We ran HSE06+rVV10 on r2SCAN+rVV10 geometries on one Ga atom on free-standing pristine monolayer 1T-HfS2 (where it lands, in a periodic sheet of 48 atoms) (remark: the spin state depends on the k-mesh) and found that its E_HOMO vs. vacuum level on the side with the atom is -4.84 eV and its LUMO energy relative to the vacuum level on the atom's side is -4.59 eV. We ran r2SCAN+rVV10 on one Al atom on free-standing pristine monolayer h-BN, at 4% biaxial tension (as adsorbed, periodic sheet model with 72 atoms) and found that its E_HOMO vs. vacuum level on the side with the atom is -3.42 eV and its LUMO energy relative to the vacuum level on the atom's side is -2.50 eV.